Simulation summary

## HgCdAsBr (Pmma)
r2SCAN+rVV10 results
density-of-states mass of the electrons: 0.19 mₑ
electron mass in the lightest direction: 0.13 mₑ
electron mass in the heaviest direction: 0.29 mₑ
electrons' distance to the next band at their edge: 0.97 eV
density-of-states mass of the holes: 2.30 mₑ
hole mass in the lightest direction: 0.19 mₑ

## PdSeS (P2₁2₁2₁, no. 19)
r2SCAN+rVV10 results
calculated band gap: 0.12 eV
experimental value: PdSeS (PdS2 type): band gap = 0.65 eV

## Ag₁₅PdH₂ (I4/mmm, no. 139)
r2SCAN results
formation energy: 0.03 eV/atom

## NH4B9N9(BF3)(B2F7) (P1)
r2SCAN results
volume: 11.1 Å³/atom